Simulation summary

Within HSE06, cubic HgGeH6 in Fm-3m is found to have a density of states within about 0.2 eV of the Fermi level of 0.106 states/eV per atom. Within HSE06, TaWCr2C4 in C2/m (on the lattice of TaWV2C4) is found to have a density of states within about 0.2 eV of the Fermi level of 0.194 states/eV per atom, a spin polarisation near the Fermi level of -35.61 % and a largest spin moment on one atom of 2.479 μB. trigonal BaLaPd2P2 in P-3m1 (under biaxial strain of -1.2% in the (0001) plane) was studied in HSE06, where its density of states within about 0.2 eV of the Fermi level equals 0.178 states/eV per atom. fcc neptunium dihydride (under biaxial strain of +2.4% in the (001) plane) was studied in TASK (remark: not the ground state), where its density of states within about 0.2 eV of the Fermi level equals 1.182 states/eV per atom, its mean Fermi velocity equals 1.657 10⁵ m/s, its spin polarisation near the Fermi level equals 81.91 % and its largest spin moment on one atom equals 4.097 μB. Within MVS, tetragonal La2Pd3CuGa4 in P-4m2 (-2.4% strain applied along the [100] axis) is found to have a density of states within about 0.2 eV of the Fermi level of 0.606 states/eV per atom. Within HSE06, trigonal BaYCu2Pb2 in P-3m1 is found to have a density of states within about 0.2 eV of the Fermi level of 0.346 states/eV per atom. hexagonal LuTiZr6 in P-6m2 was studied in SCAN, where its density of states within about 0.2 eV of the Fermi level equals 0.727 states/eV per atom. Within PBEsol+SOC, Hf2Mn2N in Cmmm is found to have a density of states within about 0.2 eV of the Fermi level of 0.780 states/eV per atom, a largest spin moment on one atom of 2.405 μB and a largest orbital moment on one atom, in size of 0.018 μB. cubic Ti2MoRh in Fm-3m was studied in LAK, where its density of states within about 0.2 eV of the Fermi level equals 0.881 states/eV per atom and its mean Fermi velocity equals 3.787 10⁵ m/s. Within PBEsol, orthorhombic Fe2PtPd3Ir2 in Pmmm is found to have a density of states within about 0.2 eV of the Fermi level of 1.118 states/eV per atom, a spin polarisation near the Fermi level of -11.61 %, a largest spin moment on one atom of 3.082 μB, a magnetocrystalline anisotropy (positive for an easy axis) of 0.605 meV/atom, a magnetocrystalline anisotropy per volume (positive for an easy axis) of 7.006 MJ/m³ and an orbital moment of the most magnetic element of 0.078 μB. trigonal Rh4NiMn5 in P3m1 was studied in r²SCAN, where its density of states within about 0.2 eV of the Fermi level equals 0.899 states/eV per atom, its spin polarisation near the Fermi level equals 1.69 % and its largest spin moment on one atom equals 3.958 μB. tetragonal TaV7 in I4/mmm (under an applied pressure of 12 GPa) was studied in r²SCAN, where its density of states within about 0.2 eV of the Fermi level equals 1.569 states/eV per atom. rhombohedral NiZn2Cu4 in R3m was studied in r²SCAN, where its density of states within about 0.2 eV of the Fermi level equals 0.420 states/eV per atom. Hf2Pt3Si4 in P-3m1 was studied in AM05, where its density of states within about 0.2 eV of the Fermi level equals 0.377 states/eV per atom. Within OFR2, tetragonal Hf3Mn2Ag in P4/mmm (under an applied pressure of 15 GPa) is found to have a density of states within about 0.2 eV of the Fermi level of 0.649 states/eV per atom. Within WC, cubic AuIn2 in Fm-3m (under biaxial strain of +3% in the (110) plane) is found to have a density of states within about 0.2 eV of the Fermi level of 0.346 states/eV per atom and a mean Fermi velocity of 11.53 10⁵ m/s.